First-principles data

DFT-HSE06 predicts that a vacancy of N next to interstitial H in β-Si3N4 (space group P63/m) (charge -1, spin 1/2, on the N site with 3 Si at a mean 1.74 Å, about C1 symmetry, nucleus: N with 3 Si at 1.71 to 1.77 Å, 3.91 Å from the atom with the most spin) (remark: this charge is never the stable one) has an isotropic ¹⁴N hyperfine coupling a of 24.5 MHz, an axial ¹⁴N hyperfine coupling b (A∥ = a + 2b) of 1.91 MHz, a quadrupole coupling eQVzz/h of ¹⁴N of -2.49 MHz, a field-gradient asymmetry η of 0.16, a net spin on the atom (in its Voronoi cell) of 0.042 electrons and a net s spin on the atom (in its PAW sphere) of 0.008 electrons.